Computed values

Compound; Symmetry; Method; Real permittivity ε′ at 633 nm; Absorptive part ε2 of the complex permittivity for 633 nm light
LaOsSi3; I4mm; r2SCAN; 2.9; 27